Simulation summary

MnAuAg in I4mm, No. 107, (1 1 0) surface, 7.1 Å slab | GGA-PBEsol | specific surface energy: 1.24 J/m^2
Sc3SiSe2 in Immm, No. 71, (1 0 0) surface, 7.6 Å slab | GGA-PBEsol | specific surface energy: 1.29 J/m^2
BaRhCu2 in R-3m, (11-20) surface, 8.5 Å film | rev-vdW-DF2 (remark: doubtful: it includes the strain energy of another functional's geometry) | specific surface energy: 1.16 J/m^2
CaPdGe in P21/c, (010) surface, 8.6 Å film | LDA (remark: doubtful: it includes the strain energy of another functional's geometry) | specific surface energy: 1.31 J/m^2
Sc6PtCu5 in Cmmm, No. 65, (0 1 0) surface, 20.5 Å slab | GGA-PBEsol | specific surface energy: 1.46 J/m^2
Zr2Sn in I4/mcm, No. 140, (1 0 1) surface, 4.4 Å slab | HSE (remark: doubtful: it includes the strain energy of another functional's geometry) | specific surface energy: 1.58 J/m^2
Zr3Sn in Cmcm, No. 63, (0 0 1) surface, 5.1 Å slab | GGA-PBEsol | specific surface energy: 1.58 J/m^2
Tl2MnSnTe4 in I-42m, No. 121, (1 0 0) surface, 8.4 Å slab | HSE (remark: not the ground state) | specific surface energy: 0.12 J/m^2
Be6NiZn in R-3m, No. 166, (11-20) surface, 7.3 Å slab | r²SCAN | specific surface energy: 1.76 J/m^2
KTlAu2Te2 in P-3m1, (11-20) surface, 7.0 Å film | MS0 (remark: doubtful: it includes the strain energy of another functional's geometry) | specific surface energy: 0.27 J/m^2
IrAsTe in Pmn21, (100) surface, 17.7 Å film | TM (remark: doubtful: it includes the strain energy of another functional's geometry) | specific surface energy: 1.55 J/m^2
hexagonal PdTe, (10-10) surface, 7.2 Å slab | SCAN+rVV10 | specific surface energy: 0.61 J/m^2